Calculated properties

formula & space group & case & functional & result \\
\hline
Hf3ZrO8 & P-4m2 & +2.4% biaxial strain in the (001) plane, other dimensions held & LDA & strain energy per atom 24.27 meV per atom; average of the two in-plane principal stresses (tension taken as positive) 14.59 GPa \\
graphite (C) & P6$_3$/mmc, hexagonal & +1% biaxial (0001) strain at constant perpendicular cell length & rev-vdW-DF2 & strain energy per atom 6.508 meV per atom; average of the two in-plane principal stresses (tension taken as positive) 11.89 GPa \\
cubic ZnCuRh$_4$O$_8$ & F$\bar{4}$3m, cubic & -2.4% (111) biaxial strain & PET-OMAD-S (machine-learned potential) & strain energy per atom 7.461 meV per atom; average of the two in-plane principal stresses (tension taken as positive) -4.736 GPa \\
monoclinic Ga$_2$NP & Cm, monoclinic & +1% uniaxial deformation along [001] & PET-OMAD-S (machine-learned potential) & strain energy per atom 0.763 meV per atom; longitudinal stress in uniaxial tension (+) or compression (−) 1.567 GPa \\
cubic Ba$_2$ZnTeO$_6$ & Fm$\bar{3}$m, cubic & +2% biaxial (001) strain at constant perpendicular cell length & PET-OMAD-S (machine-learned potential) & strain energy per atom 8.704 meV per atom; average of the two in-plane principal stresses (tension taken as positive) 4.741 GPa \\
zinc-blende GaSb & F-43m & +3% uniaxial strain along [110] & LDA & strain energy per atom 5.775 meV per atom; longitudinal stress in uniaxial tension (+) or compression (−) 2.272 GPa \\
orthorhombic ordered Sn$_{0.2}$Si$_{0.3}$Ge$_{0.5}$ & Imm2, orthorhombic & +3% uniaxial deformation along [010] & GFN1-xTB (tight binding) & strain energy per atom 5.904 meV per atom; longitudinal stress in uniaxial tension (+) or compression (−) 2.516 GPa \\
tetragonal BaHfFe$_2$Si$_2$ & P4mm, tetragonal & +1.6% biaxial (100) strain at constant perpendicular cell length & SevenNet-0 (machine-learned potential) & strain energy per atom 3.741 meV per atom; average of the two in-plane principal stresses (tension taken as positive) 1.884 GPa \\
rhombohedral Li$_2$TaNbO$_6$ & R3, rhombohedral & +1.6% (0001) biaxial strain & LDA & strain energy per atom 3.407 meV per atom; average of the two in-plane principal stresses (tension taken as positive) 3.712 GPa \\
W7Mo & P-4m2 & +2% uniaxial strain along [110], other dimensions held & r²SCAN & strain energy per atom 9.295 meV per atom; longitudinal stress in uniaxial tension (+) or compression (−) 9.004 GPa \\
zinc-blende CdS & F-43m & +3% biaxial strain in the (111) plane & Stillinger-Weber (force field) & strain energy per atom 18.34 meV per atom; average of the two in-plane principal stresses (tension taken as positive) 3.786 GPa \\
monoclinic SnPtS$_4$ & C2/m, monoclinic & -1.5% uniaxial deformation along [001] & PBE+D3(BJ) & strain energy per atom 1.996 meV per atom; longitudinal stress in uniaxial tension (+) or compression (−) -2.007 GPa \\
In7P4As3 & Cm & +2.4% biaxial strain in the (001) plane, other dimensions held & PBEsol+D3(BJ) & strain energy per atom 14.11 meV per atom; average of the two in-plane principal stresses (tension taken as positive) 3.401 GPa \\
monoclinic YNbO$_4$ & P2$_1$/c, monoclinic & +2.4% biaxial (001) strain at constant perpendicular cell length & MACE-MPA-0 (machine-learned potential) & strain energy per atom 17.20 meV per atom; average of the two in-plane principal stresses (tension taken as positive) 7.981 GPa \\
monoclinic SnSSe & P2/m, monoclinic & +3% strain along [001], no Poisson relaxation & PBE+D3(BJ) & strain energy per atom 7.222 meV per atom; longitudinal stress in uniaxial tension (+) or compression (−) 3.105 GPa \\
tetragonal ordered Cd$_{0.2}$Hg$_{0.8}$Te & I$\bar{4}$m2, tetragonal & -1.5% (100) biaxial strain & Stillinger-Weber (force field) & strain energy per atom 3.180 meV per atom; average of the two in-plane principal stresses (tension taken as positive) -1.009 GPa \\